Simulation summary

DFT-r2SCAN predicts that Sr2BiVO6 [Cmc21] has a Fröhlich polaron coupling constant for holes of 9.25 and an average energy of the polar longitudinal-optic modes of 48 meV.
HSE06+SOC predicts that p-type transport in orthorhombic TaLu<sub>3</sub>O<sub>7</sub> [C222<sub>1</sub>] has a maximum PF/τ at room temperature of 8.9 ×10¹⁰ W/(m K² s), a maximum PF/τ at 600 K of 21 ×10¹⁰ W/(m K² s) and a maximum PF/τ at 900 K of 28 ×10¹⁰ W/(m K² s).
r2SCAN and r2SCAN+rVV10 gives monoclinic CdMg<sub>2</sub>Te<sub>3</sub> [Cc] an electronic dielectric constant of 5.65, a phonon contribution to the static permittivity of 2.48, a n of 2.38, an optical anisotropy Δn of 0.007, an optical reflectivity at photon energies below E<sub>g</sub> of 0.166 and an electronic polarizability α<sub>e</sub> of 29.4 Å³ per formula unit.
r2SCAN+U predicts that orthorhombic VTiO<sub>4</sub> [Pmn2<sub>1</sub>] (temperature: 600 K) has a median mean free path of heat-carrying phonons of 12 nm, a median velocity of the phonons responsible for heat conduction of 3.8 km s⁻¹ and a median lifetime of heat-carrying phonons of 2.9 ps.
DFT-r2SCAN gives tetragonal SrLi<sub>2</sub>GeS<sub>4</sub> [I-42m] (temperature: 600 K) a frequency below which phonons contribute 50% of κ<sub>L</sub> of 61 1/cm and a frequency below which phonons contribute 90% of κ<sub>L</sub> of 180 1/cm.
HSE06+SOC gives orthorhombic La<sub>2</sub>Te<sub>2</sub>S [Cmc2<sub>1</sub>] an intrinsic σ/τ at 900 K of 0.00020 ×10¹⁸ per Ω m s.
r2SCAN+rVV10 gives orthorhombic ZnYCsTe<sub>3</sub> [Cmcm] (temperature: 300 K) a median phonon group velocity (heat-carrying modes, κ<sub>max</sub> direction) of 1.2 km s⁻¹ and a median heat-carrier lifetime in the most thermally conductive direction of 9.9 ps.
DFT-r2SCAN predicts that tetragonal ordered Ba<sub>0.75</sub>Sr<sub>0.25</sub>TiO<sub>3</sub> [I4mm] (remark: has imaginary modes; without LO-TO splitting) has a highest optical phonon frequency at Γ of 768 1/cm.
r2SCAN+rVV10 predicts that Hg2CdS3 [Cmc21] has a closest Cd–S contact distance of 2.53 Å and a closest Hg–S contact distance of 2.55 Å.
r2SCAN+SOC gives cubic Ag<sub>3</sub>AsS<sub>4</sub> (silver thioarsenate) [P-43n] (remark: The undoped crystal's own electrons and holes change the coefficient by 10 μV/K or more up to 10¹⁸ per cm³ at 600 K and up to 10¹⁹ at 900 K, and the second set's often at heavier doping and lower temperature too. Those values, of which some even have their sign reversed, hang on the gap, and on giving electrons and holes the same relaxation time. r2SCAN usually makes a gap too narrow. HSE06 gives these bands a gap of 1.38 eV) a S<sub>undoped</sub>(600 K) of -334 μV/K and a S<sub>undoped</sub>(900 K) of -220 μV/K.
DFT-r2SCAN gives orthorhombic Ti<sub>2</sub>HfN [Cmmm] an a-axis thermal pressure coefficient at room temperature of 2.8 MPa/K, a ∂P<sub>b</sub>/∂T at constant strain at room temperature of 3.0 MPa/K and a ∂P<sub>c</sub>/∂T at constant strain at room temperature of 2.4 MPa/K.
DFT-r2SCAN predicts that tetragonal ordered Ag<sub>2</sub>Te<sub>0.5</sub>Se<sub>2.5</sub> [I4/m] has a phonon free energy F<sub>ph</sub>(50 K) of 17 meV/atom, a phonon free energy F<sub>ph</sub>(100 K) of 9 meV/atom, a phonon free energy F<sub>ph</sub>(200 K) of -22 meV/atom, a phonon free energy F<sub>ph</sub>(298 K) of -64 meV/atom, a phonon free energy F<sub>ph</sub>(600 K) of -239 meV/atom and a phonon free energy F<sub>ph</sub>(1000 K) of -531 meV/atom.
DFT-r2SCAN predicts that cubic MgSi<sub>23</sub> [Pm-3n] (temperature: 300 K) has a median mean free path of heat-carrying phonons of 74 nm, a median velocity of the phonons responsible for heat conduction of 4.1 km s⁻¹ and a median lifetime of heat-carrying phonons of 25 ps.
r2SCAN+rVV10 gives orthorhombic CuLaSrSeS<sub>2</sub> [Cmcm] (remark: has imaginary modes; without LO-TO splitting) a highest optical phonon frequency at Γ of 276 1/cm.
r2SCAN+SOC gives electrons in Ca3VN3 [Cmcm] (remark: The undoped crystal's own electrons and holes change the coefficient by 10 μV/K or more up to 10¹⁹ per cm³ at 900 K, and the second set's often at heavier doping and lower temperature too. Those values hang on the gap, and on giving electrons and holes the same relaxation time. r2SCAN usually makes a gap too narrow. HSE06 gives these bands a gap of 1.89 eV) a maximum PF/τ at room temperature of 11 ×10¹⁰ W/(m K² s), a maximum PF/τ at 600 K of 34 ×10¹⁰ W/(m K² s) and a maximum PF/τ at 900 K of 47 ×10¹⁰ W/(m K² s).
DFT-r2SCAN gives tetragonal RuNiHf<sub>2</sub>Sb<sub>2</sub> [I-42d] a Fröhlich coupling constant α for electrons of 0.297, a binding energy of the electron polaron of 9.2 meV, an electron polaron mass of 0.71 m0, a Fröhlich polaron coupling constant for holes of 0.258, an E<sub>bind</sub> of the hole polaron of 8.0 meV and a hole polaron effective mass of 0.53 m0.
DFT-r2SCAN gives C5H8LiNO4 [P1, #1] a refractive index for light polarized at θ = 10° from z and φ = 21° from x of 1.537, a refractive index for light polarized at θ = 85° from z and φ = −99° from x of 1.610 and a refractive index for light polarized at θ = 82° from z and φ = 170° from x of 1.631.
r2SCAN+rVV10 and r2SCAN gives orthorhombic ordered Cd<sub>0.2</sub>Zn<sub>0.8</sub>Te<sub>0.8</sub>Se<sub>0.2</sub> [Imm2] a C44 of 31.3 GPa, a C55 of 30.8 GPa and a C66 of 14.1 GPa.
r2SCAN+SOC gives electron carriers in orthorhombic Cu<sub>2</sub>SO<sub>4</sub> (cuprous sulfate) [Fddd] a thermopower at room temperature for a doping level of 1e+18 cm⁻³ of -482 μV/K, a thermopower at room temperature for a doping level of 1e+19 cm⁻³ of -287 μV/K, a thermopower at room temperature for a doping level of 1e+20 cm⁻³ of -116 μV/K and a thermopower at room temperature for a doping level of 1e+21 cm⁻³ of -29 μV/K.
r2SCAN+rVV10 gives monoclinic B<sub>2</sub>S<sub>3</sub> (diboron trisulfide) [P2<sub>1</sub>/c] a highest phonon frequency ω<sub>max</sub> of 1045 1/cm, a frequency of the uppermost LO branch as q → 0 of 1045 1/cm, a mean phonon frequency of 427 1/cm, a first-moment Debye temperature of 819 K, a largest phonon DOS gap of 188 1/cm and a zero-point energy (ZPE) of 79.4 meV/atom.
DFT-r2SCAN gives rhombohedral GaNiCa<sub>2</sub> [R3m] a plasma frequency ω<sub>p</sub> of 4.5 eV, a r.m.s. band velocity at the Fermi level of 0.51 ×10⁶ m/s, a ħω_ln of 8.3 meV, a root-mean-square phonon energy ħω_2 weighted by electron–phonon coupling of 13 meV, a λ⟨ω²⟩ of 100 meV² and a phonon energy at 50% of the integrated e-ph coupling strength λ of 8.8 meV.
DFT-r2SCAN predicts that orthorhombic SnAsO<sub>4</sub>F [Pnma] has a closest As–O contact distance of 1.68 Å, a closest Sn–O contact distance of 2.00 Å and a closest Sn–F contact distance of 2.06 Å.
HSE06+SOC predicts that electron carriers in monoclinic ZnPSeS<sub>2</sub> [C2/m] has a thermopower at 600 K for a doping level of 1e+18 cm⁻³ of -443 μV/K, a thermopower at 600 K for a doping level of 1e+19 cm⁻³ of -254 μV/K, a thermopower at 600 K for a doping level of 1e+20 cm⁻³ of -134 μV/K and a thermopower at 600 K for a doping level of 1e+21 cm⁻³ of -96 μV/K.
DFT-r2SCAN gives trigonal Ru<sub>2</sub>MgO<sub>6</sub> [P321] (temperature: 600 K) a lattice thermal conductivity κ<sub>L</sub> of 7.9 W m⁻¹ K⁻¹, a κ<sub>L</sub> (isotopically pure) of 8.0 W m⁻¹ K⁻¹, a lattice thermal conductivity at a grain size of 100 nm of 5.4 W m⁻¹ K⁻¹, a phonon thermal diffusivity D<sub>ph</sub> of 2.1 mm²/s, a constant-volume heat capacity of 3.75 MJ/(m³ K) and an anharmonic linewidth/frequency (heat-capacity-weighted, %) of 2.3.
DFT-r2SCAN gives orthorhombic Al<sub>2</sub>CoY [Cmcm] a temperature coefficient of resistance (TCR) at room temperature of 0.38 % per K, a resistivity ρ at T = 77 K of 4.9 micro-ohm cm, a resistivity of a 8 nm nanowire along the most favorable of the three axes at room temperature of 34 micro-ohm cm, a current-weighted electron mean free path at room temperature of 4.0 nm, a Drude relaxation time at room temperature of 10 fs and a carrier thermal conductivity at room temperature according to the Wiedemann–Franz law of 20 W m⁻¹ K⁻¹.
r2SCAN+U gives orthorhombic NiLa<sub>4</sub>LiO<sub>8</sub> [Cmmm] a computed direct gap E<sub>g</sub>^dir of 2.14 eV.
HSE06+SOC predicts that electrons in Ca3SbAs [Pmmn] has a maximum PF/τ at room temperature with a Seebeck coefficient of at least 100 μV/K in magnitude of 13 ×10¹⁰ W/(m K² s).
DFT-HSE06 gives hexagonal Mo<sub>2</sub>Cs<sub>3</sub>Br<sub>9</sub> [P6<sub>3</sub>/mmc] an electronic dielectric constant of 3.44, a n of 1.85, an optical anisotropy Δn of 0.074, an optical reflectivity at photon energies below E<sub>g</sub> of 0.090 and an electronic polarizability α<sub>e</sub> of 50.2 Å³ per formula unit.
DFT-r2SCAN gives KGaPH [P3m1] (at 600 K) a median mean free path of heat-carrying phonons of 6.6 nm, a median velocity of the phonons responsible for heat conduction of 2.6 km s⁻¹ and a median lifetime of heat-carrying phonons of 2.4 ps.
r2SCAN+U gives rhombohedral MnZrB<sub>2</sub>O<sub>6</sub> [R-3] an rms displacement of Mn along c at 298 K of 0.080 Å, a root mean square atomic displacement (Mn, ⊥ c, 298 K) of 0.078 Å, an rms displacement of Zr along c at 298 K of 0.067 Å, a root mean square atomic displacement (Zr, ⊥ c, 298 K) of 0.065 Å, an rms displacement of B along c at 298 K of 0.079 Å and a root mean square atomic displacement (B, ⊥ c, 298 K) of 0.068 Å.
r2SCAN+U predicts that monoclinic FeTi<sub>2</sub>O<sub>10</sub>P<sub>2</sub> [P2<sub>1</sub>/c] (temperature: 300 K) has a lattice thermal conductivity κ<sub>L</sub> of 3.7 W m⁻¹ K⁻¹, a κ<sub>L</sub> (isotopically pure) of 3.7 W m⁻¹ K⁻¹, a lattice thermal conductivity at a grain size of 100 nm of 3.0 W m⁻¹ K⁻¹, a phonon thermal diffusivity D<sub>ph</sub> of 1.6 mm²/s, a constant-volume heat capacity of 2.37 MJ/(m³ K) and an anharmonic linewidth/frequency (heat-capacity-weighted, %) of 2.2.
r2SCAN+rVV10 gives BaAgScSe3 [Cmcm] (at 300 K) a median mean free path of heat-carrying phonons of 16 nm, a median velocity of the phonons responsible for heat conduction of 2.0 km s⁻¹ and a median lifetime of heat-carrying phonons of 8.0 ps.